SiN2 [Pa-3], (110) surface, 4.7 Å film / GGA-PBEsol / work function φ: 5.1 eV
Ba2 Ir1 O4(100) surface [I4/mmm, #139], 4.0 Å thick / HSE06 hybrid DFT (remark: doubtful) / work function φ: 3.0 eV
TiGe<sub>2</sub> (titanium digermanide) [P6<sub>2</sub>22, #180], (11-20) face, 10.6 Å thick / HSE06 hybrid DFT / work function φ: 3.9 eV
Co1 Fe2 Pt3(001) surface [P2/m, #10], 13.0 Å thick / HISS / work function φ: 4.8 eV
Fe1 Ti4(100) surface [I4/m, #87], 7.1 Å thick / DFT-LDA / work function φ: 3.5 eV
Co1 Ir2 Ni1, (100)-oriented film, ≈7 Å thick, Co → Pt substitution at the outermost Co sites / GGA-PBEsol / work function φ: 5.6 eV
Ir2 Pd1 Si2(100) surface [P4/mbm, #127], 17.5 Å thick / HSE06 hybrid DFT / work function φ: 5.0 eV
LaAuInGa2, (100) film, about 9 Å thick ({100} on the underlying tetragonal axes), with Sn for the outermost Ga / r2SCAN meta-GGA / work function φ: 4.1 eV
Ba3AuAg3, (100) film, about 11 Å thick (on the ordered crystal's own axes), with Cu for the outermost Ag / HISS+SOC / work function φ: 2.5 eV
Hf1 Sb1 Ti2(001) surface [Cmcm, #63], 7.8 Å thick / r2SCAN meta-GGA / work function φ: 4.0 eV
LaPdSi [I41md], (110) surface, 12.0 Å film / HSE06 hybrid DFT / work function φ: 3.5 eV
Ga1 Ge1 Pt1(110) surface [F-43m, #216], 10.5 Å thick / HSE06 hybrid DFT / work function φ: 4.8 eV